First-principles data

compound  case  theory  remark  result
cobalt at the coincidence-lattice interface between the (111) face of Ir and the (001) face of TiN  one solute atom per 1.02 nm², matched at 16:11 surface cells, rotated by 4.3°, TiN strained by 3.6% and 0.3%  r2SCAN meta-GGA  not checked against measurements; an idealized interface, with no sites tried inside the TiN  E_seg,min (from a bulk Ir substitutional site, negative if bound) -0.17 eV
sigma-5 (210)[001] symmetric tilt grain boundary in fcc Ir with Th impurity  substituting for Ir 1.2 Å from the boundary plane, one solute atom per 0.83 nm²  r2SCAN meta-GGA  this method missed its lab check  impurity segregation energy with respect to the substitutional position in bulk Ir (negative = attractive) -1.41 eV
solute Ti at the coherent Ir(111)/Ru(0001) heterointerface  substituting for Ir 3.3 Å from the interface plane, one solute atom per 0.77 nm², matched at 1:1 surface cells, rotated by 0°, Ru strained by 0.5% and 0.5%  r2SCAN meta-GGA  not checked against measurements; an idealized interface, with no sites tried inside the Ru  impurity segregation energy with respect to the substitutional position in bulk Ir (negative = attractive) 0.16 eV